{"compound": "cubic yttrium(III) oxide", "space_group": "Ia-3, no. 206", "system": "nearest-neighbor H(i)–Ge(Y) pair, charge +2, on the Y site with 6 O at 2.25 to 2.33 Å, atom: Y with 6 O at 2.22 to 2.42 Å and 1 H at 2.33 Å, 2.3 Å from the defect", "method": "r2SCAN ΔSCF", "remark": "such values missed their lab check, which had only other elements", "Y 3d core-level shift relative to the same site in the perfect crystal [eV]": 0.71, "Y 3d core-level shift with respect to the site-averaged pristine bulk value [eV]": 0.69, "Y 3d BE shift due to initial-state effects, relative to the same lattice site in the pristine bulk [eV]": 0.72, "final-state contribution to the Y 3d core-level shift relative to the same site in the perfect crystal [eV]": -0.01}